DFT-HSE06 gives Co2AlRh3S8 (space group R-3m) a calculated least direct gap of 1.59 eV.
r2SCAN+U gives V5Nb3O20 (space group P1, No. 1) a calculated least direct gap of 2.18 eV.
DFT-HSE06 predicts that Ta2Au3Cu3Te8 (space group R3m, No. 160) has a calculated least direct gap of 1.91 eV.
PBE0 predicts that NbZrLaO6 (space group P312, No. 149) has a calculated least direct gap of 6.23 eV, a calculated band gap with spin-orbit coupling of 6.12 eV, a density of 5.40 g/cm³ and an energy above competing phases of 62 meV/atom.